Y₃AlAs₄ in R3m, No. 160; LAK (remark: doubtful: it includes the strain energy of another functional's geometry); formation energy: -0.95 eV/atom
P₂O₂Te in I4/mmm, No. 139; r2SCAN+D3(BJ)-ATM; formation energy: -0.08 eV/atom
NaZr₂BiTe₂ in R3̄m, No. 166; hybrid DFT (HSE06); formation energy: -0.82 eV/atom
Ga₂AlN₂P in Cm, No. 8; DFT (r2SCAN); formation energy: -0.67 eV/atom
ScPt₂Zn₂Ga₂ in R3̄m, No. 166; hybrid DFT (HSE06) (remark: doubtful: it includes the strain energy of another functional's geometry); formation energy: -0.83 eV/atom
HfTiAsP in P6₃mc, No. 186; DFT (r2SCAN); formation energy: -1.30 eV/atom
Sr2InTaO6 in C2/m; MACE-MPA-0 (machine-learned potential); formation energy: -2.84 eV/atom
Ti₃ReCo₂ in P4/mmm, No. 123; r2SCAN+rVV10; formation energy: -0.37 eV/atom
K₂Na₂GeO₄ in C2/m, No. 12; hybrid DFT (HSE06); formation energy: -1.32 eV/atom
In4GaAs5 in R3m; rVV10 (remark: doubtful: it includes the strain energy of another functional's geometry); formation energy: -0.19 eV/atom
Rb2CaMgAs2 in P-4m2; DFT (r2SCAN); formation energy: -0.93 eV/atom
WCo in P4/mmm; RPA@r2SCAN; formation energy: 0.13 eV/atom